Computed values

We ran r²SCAN+D4 on the (010) surface of Ga2AlB2P5 in Cm (5.3 Å film) and found that its EA is 5.3 eV.
We ran GGA-PBEsol on a neutral N vacancy (site 2 of 6) in Sc3In2AlN6 in Pm (48-atom cell) (remark: doubtful: it relaxed to a cell whose proportions differ from the given one's by over 8%) and found that its theoretical largest Eg near the Fermi energy is 0.595 eV and its theoretical highest occupied to lowest unoccupied eigenvalue gap is 0.000 eV.